kagome iron monogermanide, (10-11) slab, 4.8 Å film by PBEsol => mean distance to the nearest neighbour 2.388 Å, distance between the film's outermost nuclei 4.682 Å, shortest distance between two atoms 2.353 Å